Simulation summary

Formula  Case  Theory  Remark  eQV_zz/h at the ⁷⁵As nucleus [MHz]
zinc-blende gallium arsenide  V_Ga–H_i center, charge 0, spin 1, about Cs symmetry, nucleus: As with 3 Ga at 2.44 to 2.47 Å, 3.68 Å from the atom with the most spin  DD-PBE0 on HSE06 geometries  the ground state is unsure; rough, as it's sensitive to the k-mesh  33.8